According to r2SCAN+SOC, MoW3 (Immm) ((010)-plane biaxial strain: +1%) has a mean density of states in a window of roughly ±0.2 eV centred on E_F of 0.419 states/eV per atom, an average electron speed at the Fermi level of 7.180 10⁵ m/s, a ΔE vs. the undeformed cell of 5.393 meV atom⁻¹ and an avg. in-plane stress (+ = tension) of 5.242 GPa.
According to SCAN+rVV10, KAgF6 (R-3m) (at p = 6 GPa) has a calculated energy gap of 1.67 eV.